Simulation summary

Within RPBE//r2SCAN+rVV10, the etch step (*O)3SiF + ClF3(g) → (*O)2SiF2 + *OClF2 (ClF3 breaking the Si-O back bond) on SiO2 (amorphous, F coverage 4.1 nm⁻²) (at the Si that starts bonded to F at 1.56, O at 1.61, O at 1.62 and O at 1.64 Å, whose 1.64 Å bond breaks, 1.45 nm² cell) (remark: not checked against measurements; one patch of a glass that a learned potential made; one site of one small amorphous model; the surface is metastable, as it has a lower form) is found to have a reactant adsorption energy (negative if bound) of 0.44 eV, a reaction energy from separated reactants to product of -0.65 eV and a reaction energy E_rxn of product formation at the best site located, referenced to infinitely separated reactants of -1.25 eV.